Calculated properties

We ran PET-MAD-S 1.6 (machine-learned potential) on a Pd<sub>6</sub>Au<sub>5</sub>Ag(001) slab (P2/m) (film 13.7 angstroms in thickness) and found that its surface energy is 1.20 J/m2.

When the (100) surface of Ta2Al3 (Fdd2) (4.6 Å film) is calculated with PBEsol, the surface energy is 1.85 J/m2.

When the (010) surface of SrAuIn (Pnma) (7.1 Å film) is calculated with PBEsol, the surface energy is 0.86 J/m2.

We ran PBEsol on the (11-20) surface of SrPtWO6 (P312) (7.9 Å film) (remark: doubtful: a missing or small moment may come from starting with too little spin, or none) and found that its surface energy is 1.18 J/m2.

When the (010) surface of Ba2BiNbO6 (C2/m) (6.0 Å film) is calculated with HISS (remark: doubtful: it includes the strain energy of another functional's geometry), the surface energy is 0.39 J/m2.

We ran r2SCAN on a Sr<sub>3</sub>Ga<sub>2</sub>O<sub>6</sub>(101) slab (I4/mmm) (film 11.3 angstroms in thickness) and found that its surface energy is 0.93 J/m2.

We ran PBEsol+SOC on the (110) surface of USeTe (Pnma) (3.7 Å film) and found that its surface energy is 0.58 J/m2.

We ran r2SCAN on a SrMgAu(010) slab (Pnma) (film 4.5 angstroms in thickness) and found that its surface energy is 0.62 J/m2.

We ran HSE03 on an Ir<sub>4</sub>Ni<sub>5</sub>(110) slab (I4/mmm) (film 5.5 angstroms in thickness) (remark: doubtful: it includes the strain energy of another functional's geometry) and found that its surface energy is 2.68 J/m2.

When a UFeSi(010) slab (Pnma) (film 5.8 angstroms in thickness) is calculated with PBEsol, the surface energy is 2.12 J/m2.

When a Mo<sub>2</sub>RhNi(110) slab (Pmmm) (film 6.6 angstroms in thickness) is calculated with PBEsol, the surface energy is 2.72 J/m2.

We ran optB88-vdW on a K<sub>2</sub>CdSnS<sub>4</sub>(001) slab (I-42m) (film 6.7 angstroms in thickness) (remark: doubtful: it includes the strain energy of another functional's geometry) and found that its surface energy is 0.83 J/m2.

We ran r2SCAN on the (100) surface of ZrNi2Si2 (I4/mmm) (11.2 Å film) and found that its surface energy is 2.42 J/m2.

When the (110) surface of Ca3Y (P4/nmm) (8.0 Å film) is calculated with PBEsol, the surface energy is 0.61 J/m2.

When a La<sub>2</sub>PtAl<sub>6</sub>Si<sub>4</sub>(10-11) slab (R-3m) (film 3.6 angstroms in thickness) is calculated with HSE06 (remark: doubtful: it includes the strain energy of another functional's geometry), the surface energy is 1.21 J/m2.

When a FeRhS<sub>4</sub>(010) slab (P2<sub>1</sub>/c) (film 11.0 angstroms in thickness) is calculated with r²SCAN+rVV10 (remark: doubtful: it includes the strain energy of another functional's geometry), the surface energy is 0.79 J/m2.